Calculated properties

TM gives Mg substituting for Ti in TiWSi in Pnma (1 in 8) (remark: doubtful: it includes the strain energy of another functional's geometry) a ΔE_sub of 1.9 eV.

HISS+SOC gives Zr incorporated on the Ti sublattice (ZrTi) in TiAl3 in C2/m, #12 (sublattice concentration 1/9) an electronic density of states near the Fermi level (within about 0.4 eV) of 0.340 states/eV per atom.

rVV10 predicts that PtSnV2Se8 in C2/m has a V/N of 23 Å^3/atom.

HSE06 predicts that Cr substituting for V (9-fold site) in V3Al in P4/mmm (1 in 24) has a ΔE_sub of 1.6 eV.

PBEsol gives Rb8SeSTe2 in P2/m, #10 a G_VRH of 6.15 GPa, a Young's modulus E in the Hill approximation of 16.18 GPa, a highest Γ-point phonon frequency of the simulation cell of 149.3 cm-1, an excess enthalpy over a mechanical mixture of R-3m Rb4SeTe and R-3m Rb4STe of 0.573 meV/atom, a Voigt-Reuss-Hill Poisson ratio ν_VRH of 0.315 and a longitudinal sound velocity vl (polycrystalline) of 2.645 km/s.

PBEsol predicts that Ru2Al3 in Fmmm, #69 has a V/N of 14 Å^3/atom.

r2SCAN+rVV10 gives Rh5Co in P-3m1, #164 a total magnetic moment per atom of 0.5 μ_B/atom.

LDA gives Zn incorporated on the Al sublattice (ZnAl) (3-fold site) in Ba2Sr3Al5Sn in P-6m2, #187 (sublattice concentration 1/20) (remark: doubtful) an electronic density of states near the Fermi level (within about 0.4 eV) of 0.432 states/eV per atom.

SOGGA11 predicts that Ca incorporated on the Sr sublattice (CaSr) (4-fold site) in SrHfO3 in Cmcm, #63 (sublattice concentration 1/8) has a ΔE_sub of 0.1 eV.

PBEsol predicts that the (100) surface of TiNb7 in I4/mmm (4.6 Å film) (remark: doubtful) has an electronic density of states near the Fermi level (within about 0.2 eV) of 1.345 states/eV per atom.

r2SCAN gives Ir2Cu3Al5 in C2/m, #12 an a-axis lattice constant of 11.90 angstrom, a b of 4.106 angstrom and a c-axis lattice parameter of 7.019 angstrom.

HSE06 predicts that Ga incorporated on the Ti sublattice (GaTi) in MgTiF6 in R-3, #148 (sublattice concentration 1/4) has a total spin moment ms of the cell of 1 μB and a maximum atom-resolved spin moment of 0.153 μB.

GAM predicts that Sc8CuC4 in P-1 has an electronic density of states near the Fermi level (within about 0.4 eV) of 0.850 states/eV per atom.

r2SCAN gives Hf3Co2Si2Ge in Cmc21, #36 an E_form of -0.7 eV atom⁻¹.

vdW-DF-cx predicts that the (010) surface of Ru2CuAl3 in Cmmm, #65 (slab thickness = 12.5 Å) has a computed bandgap of 0.0 eV.

r2SCAN+rVV10 gives Mn incorporated on the Ru sublattice (MnRu) in Mg2RuH4 in Cmcm, #63 (sublattice concentration 1/8) a total spin moment ms of the cell of 1 μB and a maximum atom-resolved spin moment of 0.848 μB.

r2SCAN gives the (101) surface of Ba2Zn in I4/mcm (13.7 Å film) a surface energy of 0.4 J m-2.

HSE06 gives Ti substituting for Ta in Ta2Nb2Mn in I4/mmm (1 in 10) (remark: doubtful: it includes the strain energy of another functional's geometry) a ΔE_sub of 0.2 eV.

HSE06 predicts that Y2SiS in I41/amd, #141 has an electronic density of states near the Fermi level (within about 0.2 eV) of 0.124 states/eV per atom.

BEEF-vdW predicts that the (010) surface of AgGaTe2 in P21/c, #14 (slab thickness = 8.2 Å) has an ionisation energy of 5.4 eV.

r2SCAN gives Mn incorporated on the Ga sublattice (MnGa) in Ti2GaC MAX phase in P63/mmc, #194 (sublattice concentration 1/8) a ΔE_sub of 1.6 eV.

PET-MAD-S 1.6 (machine-learned potential) gives a neutral Ga-on-Ti antisite defect (GaTi) in Ti3Ga in Pm-3n, #223 (Ga-rich environment, 32 atoms per supercell) an E_f of -0.5 eV.

WC gives the (110) surface of B2 CaHg (slab thickness = 15.8 Å) a work function Φ of 3.2 eV.

PBEsol gives LuAuIn in P31m, #157 an electronic density of states near the Fermi level (within about 0.4 eV) of 0.323 states/eV per atom.

r2SCAN+D3(BJ)-ATM predicts that an isolated sheet of MgMoO4 in C2/c, #15 (1 layer thick) has an E_form of -2.4 eV atom⁻¹.

r2SCAN gives F incorporated on the C sublattice (FC) in rock-salt ZrC (sublattice concentration 1/16) an a-axis lattice constant of 4.718 angstrom, a mean distance between the dopant and its 6 nearest neighbours of 2.480 angstrom and a ΔV/V (per-atom volumes) of 0.397 %.

PBEsol predicts that Y2Ir3Ga in P63/mmc, #194 has a wavenumber of the lowest-lying optical phonon at the Brillouin zone centre (negative if imaginary) of 62.38 cm-1.

rev-vdW-DF2 gives the (11-20) surface of AuInBi in P63mc, #186 (slab thickness = 6.7 Å) a work function Φ of 4.5 eV.

HSE06 gives Hf incorporated on the Ca sublattice (HfCa) in Ca2GdO3 in C2/m, #12 (sublattice concentration 1/8) (remark: doubtful: the cell isn't fully relaxed) a ΔE_sub of 1.7 eV.

LDA predicts that Sr6NiPt in P312, #149 (remark: doubtful: the average over energy may be far from the value at the Fermi level itself, and can even change the other way) has an electronic density of states near the Fermi level (within about 0.4 eV) of 0.634 states/eV per atom.

r2SCAN predicts that the (100) surface of CaMnSb2 in P4/nmm, #129 (slab thickness = 4.3 Å) (remark: not the ground state; doubtful) has a work function Φ of 4.1 eV.

BLYP gives the (0001) surface of Mg2PdAl in P63/mmc, #194 (slab thickness = 8.6 Å) an electronic density of states near the Fermi level (within about 0.2 eV) of 0.325 states/eV per atom.